DFT results

| Compound | Space group | System | Theory | ΔEf without atomic relaxation [eV] | Total magnetic moment change ΔM [Bohr magnetons] |
|---|---|---|---|---|---|
| Mg2B25 | No. 118 | neutral boron-site vacancy (VB), 2b lattice site, (x, y, z) = (0, 0, 0.5), B-rich chemical potential limit | r²SCAN | 3.38 | -2.8 |